{"compound": "Ta2VN3", "space_group": "P-62m", "system": "(10-11) surface, 4.8 Å film", "method": "GGA-PBE", "remark": "doubtful: the gap is so narrow that the bands may be crossed or inverted", "calculated energy band gap [eV]": 0.06}
{"compound": "rhombohedral VTiCN", "space_group": "R3m, rhombohedral", "system": "(11-20)-oriented surface, 8.8 Å thick film", "method": "LDA", "WF [eV]": 4.09}
{"compound": "TiGeSi", "space_group": "C2/c", "system": "neutral Ti vacancy, 36-atom cell", "method": "GGA-PBE", "mean outward relaxation of the nearest neighbours around the defect [Å]": -0.042, "displacement d_max of the most displaced host atom [Å]": 0.192}
{"compound": "rock-salt stannous selenide", "space_group": "Fm-3m, cubic", "system": "(110)-oriented surface, 10.5 Å thick film", "method": "r²SCAN", "surface formation energy [J m⁻²]": 0.40}
{"compound": "rock-salt indium monophosphide", "space_group": "Fm-3m, cubic", "system": "(110)-oriented surface, 3.9 Å thick film", "method": "rSCAN", "WF [eV]": 4.71, "experiment": "InP (F-43m): work function 4.45 eV (single crystal, (110) face, n-type surface)"}
{"compound": "Ti3Nb2N5", "space_group": "C2/m", "method": "GGA-PBEsol", "lattice parameter a [Å]": 10.09, "unit-cell parameter b [Å]": 3.014, "lattice constant c [Å]": 7.398}
{"compound": "InBP2", "space_group": "R3m", "system": "(11-20) surface, 7.3 Å film", "method": "PBEsol+D3(BJ)", "EA [eV]": 4.35}
{"compound": "wurtzite cadmium(II) selenide", "method": "HSE06@PBE", "calculated largest energy gap near the Fermi level [eV]": 1.530, "calculated gap between the highest occupied and lowest unoccupied levels [eV]": 1.530, "experiment": "band gap 1.74 eV (hexagonal)"}
{"compound": "tetragonal Hf2SnSiO8", "space_group": "I-4m2, tetragonal", "system": "neutral Hf-on-Sn antisite (Hf_{Sn}), 48-atom supercell, referenced to the pure elements", "method": "WC", "remark": "doubtful: it includes the strain energy of another functional's geometry", "E_form [eV]": -6.03}
{"compound": "tetragonal Zn3InSe3S", "space_group": "P4/mmm, tetragonal", "method": "LDA", "enthalpy of formation [eV/atom]": -0.47}
{"compound": "GeSi4C4Sn", "space_group": "P3m1", "system": "neutral Si vacancy (site 3 of 4), 30-atom cell", "method": "GGA-PBE", "density of states N(E) averaged over approximately EF ± 0.4 eV [states/eV per atom]": 0.239}
{"compound": "monoclinic Cd2In2AlGaO8", "space_group": "C2/m, monoclinic", "method": "GGA-PBE", "enthalpy of formation [eV/atom]": -1.72}